Simulation summary

* (10-10) face of AlN whose topmost Al atoms each carry one NH₂ and whose topmost N atoms each carry one H, band of the symmetric N-H stretch of weakly hydrogen-bonded NH2 bonded to Al (2 modes per cell) at the reacting site after the step N-H* + N-Hf(NH2)3* → (N)2Hf(NH2)2* + NH3 (earlier: HfCl4 binds at N-H and loses Cl as HCl, then NH3 replaces the grafted group's Cl with NH2, releasing HCl (three times)), 0.9 nm² cell: r2SCAN+rVV10 (remark: the product may have lower forms; rough for a hydrogen-bonded group) fundamental frequency in the Morse oscillator model 3328 1/cm
* α-cristobalite SiO2(101) with 4.9 single silanols per nm², band of the free O-H stretch of hydrogen-bonded OH2 bonded to La (one mode per cell) at the reacting site after the step La-O-H* + Hf(NMe2)4 → La-O-Hf(NMe2)3* + HNMe2 (earlier: LaCp3 binds at O-H and loses Cp as CpH, then H2O replaces the grafted group's Cp with OH, releasing CpH (twice)), 1.6 nm² cell: r2SCAN+rVV10 (remark: such values missed their lab check in r2SCAN+rVV10; other bonds also changed, which the equation doesn't show; the product may have lower forms; rough for a hydrogen-bonded group) fundamental frequency in the Morse oscillator model 3657 1/cm
* a-Si₃N₄ surface (4.3 NH₂ nm⁻², 4.3 NH nm⁻²), band of the antisymmetric N-H stretch of weakly hydrogen-bonded NH2 bonded to Si (mixed with the symmetric N-H stretch of hydrogen-bonded NH2 bonded to Si; one mode per cell) at the reacting site before the step N-H* + SiMe3(NMe2) → N-SiMe3* + HNMe2, 1.2 nm² cell: r2SCAN+rVV10 (remark: such values missed their lab check in r2SCAN+rVV10; one small patch, and a learned potential made the glass; rough for a hydrogen-bonded group) fundamental frequency in the Morse oscillator model 3354 1/cm
* hydroxylated (001) face of monoclinic-phase ZrO₂ with bridge-bonded OH at an areal density of 7.5 nm⁻², band of the O-H stretch of hydrogen-bonded OH bonded to two Zr (4 modes per cell), 1.1 nm² cell: r2SCAN+rVV10 (remark: such values missed their lab check in r2SCAN+rVV10; rough for a hydrogen-bonded group) fundamental frequency in the Morse oscillator model 3323 1/cm
* zincblende ZnS(110) surface with one H₂S adsorbed per surface Zn atom and 1/3 of the molecules dissociated to SH + H, band of the less bonded S-H stretch of hydrogen-bonded SH2 bonded to Zn (the lower in wavenumber of 2 such; one mode per cell) at the reacting site after the step S-H* + SiMe3(NMe2) → S-SiMe3* + HNMe2, 1.2 nm² cell: r2SCAN+rVV10 (remark: the product may have lower forms; rough for a hydrogen-bonded group) fundamental frequency in the Morse oscillator model 2217 1/cm
* amorphous InGaZnO4 with 6.9 OH per nm², band of the O-H stretch of weakly hydrogen-bonded OH bonded to Ga and In (one mode per cell) at the reacting site after the step O-H* + O-Si(SiCl3)Cl2* → (O)2Si(SiCl3)Cl* + HCl (earlier: Si2Cl6 binds at O-H and loses Cl as HCl; SiCl3 = trichlorosilyl), 1.2 nm² cell: r2SCAN+rVV10 (remark: such values missed their lab check in r2SCAN+rVV10; one small patch, and a learned potential made the glass; the product may have lower forms; rough for a hydrogen-bonded group) fundamental frequency in the Morse oscillator model 3523 1/cm
* aminated monoclinic HfO2(001), with 3.8 bridging NH2 and 3.8 bridging OH per nm², band of the symmetric N-H stretch of weakly hydrogen-bonded NH2 bonded to two Hf (one mode per cell) at the reacting site after the step N-H* + MoO2Cl2 → N-MoO2Cl* + HCl, 1.1 nm² cell: r2SCAN+rVV10 (remark: such values missed their lab check in r2SCAN+rVV10; the product may have lower forms; rough for a hydrogen-bonded group) fundamental frequency in the Morse oscillator model 3289 1/cm